DFT results

According to RPBE on r2SCAN geometries, an excess B atom in non-crystalline ZrB2 (relaxed from the largest voids, mean over sites) (remark: the same calculation in r2SCAN missed its lab check; a learned potential made the glass; single hops understate the barrier to diffusion) has a lowest single-hop migration barrier of 1.12 eV and a transition-state solution energy for the easiest hop, relative to bulk boron of 0.81 eV.
According to DFT-r2SCAN, an extra B atom in amorphous Ta40W35Si25 (relaxed from the largest voids, mean over sites) (remark: this method missed its lab check; a learned potential made the glass; the glass settled further at some sites; single hops understate the barrier to diffusion) has a lowest single-hop migration barrier of 0.93 eV and a transition-state solution energy for the easiest hop, relative to bulk boron of 0.40 eV.
According to PBEsol on r2SCAN geometries, an excess P atom in non-crystalline Ru50Zr50 (relaxed from the largest voids, mean over sites) (remark: the same calculation in r2SCAN missed its lab check; a learned potential made the glass; single hops understate the barrier to diffusion) has a lowest single-hop migration barrier of 0.75 eV.
According to PBEsol on r2SCAN geometries, an excess Nb atom in non-crystalline Ni55W45 (relaxed from the largest voids, mean over sites) (remark: the same calculation in r2SCAN missed its lab check; a learned potential made the glass; other atoms move most in some hops; single hops understate the barrier to diffusion) has a lowest single-hop migration barrier of 2.76 eV.
According to DFT-r2SCAN, an extra Re atom in amorphous Pd80Si20 (relaxed from the largest voids, mean over sites) (remark: this method missed its lab check; a learned potential made the glass; single hops understate the barrier to diffusion) has a lowest single-hop migration barrier of 0.97 eV.